{"compound": "gas-phase reaction Al(CH3CH(CH2)CH3)2(EtCp) → Al(cyclo[C(CH2)CHCHCHCH])(CH3CH(CH2)CH3)2 + CH3", "method": "r2SCAN-D4//PBE0-D3(BJ)", "remark": "not checked against measurements", "reaction enthalpy at 298 K [kJ/mol]": 278.6}
{"compound": "In-Ta co-doped m-HfO2 (P21/c), 6.25 cat% In and 6.25 cat% Ta", "system": "zero pressure, one Hf28In2Ta2O64 SQS", "method": "r2SCAN+rVV10", "mean static permittivity (at fixed strain)": 17.8, "lowest principal static permittivity (at fixed strain)": 14.5, "middle principal static permittivity (at fixed strain)": 18.7, "highest principal static permittivity (at fixed strain)": 20.2}
{"compound": "clean Si(001)-2x1", "system": "reaction SnH4(g) → SnH3* + H* (dissociative adsorption) at neighbouring atoms of two dimers in one row (bare Si and bare Si), periodic surface cell, 2.36 nm²", "method": "RPBE//r2SCAN+rVV10", "remark": "not checked against measurements", "adsorption energy before reaction (negative if bound) [eV]": -0.12}
{"compound": "gaseous IrMe(CO)", "system": "name: carbonyl(methyl)iridium", "method": "ωB97M-V without VV10//ωB97X-D3(BJ)", "dipole moment [D]": 2.78}
{"compound": "Ge diffusion within the Σ5 symmetric tilt grain boundary with (210) boundary plane and [001] tilt axis in fcc Al", "method": "RPBE", "remark": "the same calculation in r2SCAN missed its lab check", "segregation energy from its most stable site in bulk Al (negative if bound) [eV]": -0.29}
{"compound": "TiN (100), bare", "system": "reaction Mo(NMe2)4 → C8H23MoN4* + H* (by C-H scission, on the surface's metal atoms; Mo(NMe2)4 = tetrakis(dimethylamido)molybdenum), 10 Pa gas pressure, 1.16 nm² cell", "method": "transition-state theory on r2SCAN+rVV10", "remark": "this method missed its lab check on sticking probabilities; crowded by its periodic images; other bonds change too; the path was followed in a higher electronic state", "log10 of the reverse rate constant in s⁻¹ (250 °C)": 6.6}
{"compound": "amorphous SiO2 with 2.1 OSiMe3 and 2.1 OH per nm²", "system": "F atom (bonded to Si of the surface) of reacted MoF6 (split into CH3F5Mo (with CH3 from the slab, with no bond to the surface) and F (on Si)), adsorption density 0.69 nm⁻²", "method": "HSE06 ΔSCF on r2SCAN+rVV10 geometries", "remark": "not checked against measurements; one small patch, and a learned potential made the glass; the surface is metastable, as it has a lower form; other products may be lower", "core-level F 1s binding-energy shift (relative to F bonded to Mo in gaseous MoF6) [eV]": -1.67}
{"compound": "an isolated pair of neutral Sb and Ba atoms", "system": "lowest electronic state found", "method": "scalar-relativistic r2SCAN", "highest occupied orbital energy (2.4 Å apart) [eV]": -3.67, "highest occupied orbital energy (2.6 Å apart) [eV]": -3.46}
{"compound": "N + Hg system (two neutral atoms in free space)", "system": "lowest-energy state found, zero impact parameter, as a function of c.m. collision energy", "method": "scalar-relativistic CCSD(T)", "remark": "not checked against measurements", "distance of closest approach (at 1 eV) [Å]": 1.960, "distance of closest approach (at 3 eV) [Å]": 1.664, "distance of closest approach (at 10 eV) [Å]": 1.389, "distance of closest approach (at 30 eV) [Å]": 1.157, "distance of closest approach (at 100 eV) [Å]": 0.902, "distance of closest approach (at 300 eV) [Å]": 0.688}
{"compound": "bilayer-stepped 4H-SiC(0001), otherwise H-saturated", "system": "reaction SiHCl(g) → SiHCl* (addition to dangling bonds; the Si atom bridges the two sites) at an atom of a step's edge and a top atom bonded to it (bare C and bare Si), periodic surface cell, 2.62 nm²", "method": "HSE06-D3(BJ)//r2SCAN+rVV10", "remark": "not checked against measurements", "reaction energy (from the separated reactants to the product) [eV]": -3.30}
{"compound": "zinc-blende ZnTe", "system": "Cr at an interstitial site", "method": "hybrid DFT (HSE06)", "remark": "the guest may have taken a host atom's site", "distance from the Cr atom to its nearest neighbour, Zn (charge 0) [Å]": 2.50}
{"compound": "H interstitial near the amorphous HfO2/amorphous SiO2 interface", "system": "distance to interface 2 = 0.4 Å, in a-SiO2, CN(O) = 1 at q = +1, CN(Si) = 1 at q = -1", "method": "HISS", "remark": "one site in one model; shallow levels aren't counted; its depth differs with its charge", "stable charge with the Fermi level at the VBM of amorphous HfO2 [e]": 1, "stable charge with the Fermi level at the CBM of amorphous HfO2 [e]": -1}
{"compound": "aqueous reaction Si(NH2)2F-NHSiH3 + OH⁻ (Si–N scission, SiN_x cluster model)", "system": "associative attack at 1 molar etchant, with 2 more water molecules included explicitly", "method": "ωB97M-V/C-PCM//B3LYP-D4", "remark": "this method missed its lab check", "Gibbs energy of the product complex relative to the separated reactants (25 °C) [kJ/mol]": -37.4}
{"compound": "one Hf atom on free-standing monolayer h-BN with a four-atom hole (one B and its three neighbours)", "system": "where it lands, in a periodic sheet of 68 atoms", "method": "HSE06+rVV10 on r2SCAN+rVV10 geometries", "highest filled level relative to the vacuum (on the atom's side) [eV]": -4.06, "lowest empty level relative to the vacuum (on the atom's side) [eV]": -2.49}
{"compound": "Zr3Al", "space_group": "Pm-3m", "system": "Al monovacancy", "method": "DFT-PBEsol", "remark": "the same calculation in r2SCAN missed its lab check on diffusion in compounds", "migration barrier [eV]": 2.23, "activation energy of diffusion, formation plus migration (stoichiometric crystal at 300 °C) [eV]": 4.49}
{"compound": "Nb/1T-PtS2 monolayer with one upper-face S monovacancy (one Nb atom, no substrate)", "method": "r2SCAN+rVV10", "remark": "this method missed its lab check; a lower state that displaces an atom of the sheet isn't counted", "binding energy (at its deepest site, against the free atom, positive if bound) [eV]": 6.54, "energy relative to bulk Nb (at its deepest site) [eV]": 0.22}